Simulation summary

compound  symmetry  case  theory  remark  result
diamond cubic Si  Fd-3m  Ag on Si's site next to interstitial H, net spin 2 μB at charge 0 and 1 μB at charge -1  hybrid DFT (HSE06)  the spin is unsure; from an extrapolated curve; such barriers missed their lab check, and real ones can be far lower  classical capture barrier from the configuration-coordinate curves (electron capture at charge 0) 0.19 eV
rock salt GaN  -  σ = 0  DFT-PBEsol  the same calculation in r2SCAN+rVV10 missed its lab check  energy relative to the wurtzite phase 860.5 meV per formula unit
Pca2_1 HfO2 (111) slab in vacuum (5 cation layers)  -  polar axis along c, 5 H2O adsorbed on each surface per 45 Å² cell  r²SCAN+rVV10  not checked against measurements; some molecules are loosely bound and turn easily; sensitive to the arrangement of H; the k-mesh can miss a band edge  ionisation energy (polarization's positive face) 4.41 eV; ionisation energy (polarization's negative face) 7.61 eV; electron affinity (polarization's positive face) 1.13 eV; electron affinity (polarization's negative face) 4.33 eV; calculated band gap (counting any surface states) 3.28 eV
RuAl(110) (clean surface)  -  S atom (bonded to 2 C, and to Ru and Al of the surface) of intact adsorbed thiophene, coverage = 1.00/nm2  r²SCAN on r²SCAN+rVV10 geometries  at best metastable, as a reacted form is lower  Bader charge of S (ground state) -0.18 e; Bader charge of S (with the core hole, counting its charge) -0.26 e; adsorbate's gain of Bader electrons with the core hole (which overstates the charge transfer) 0.89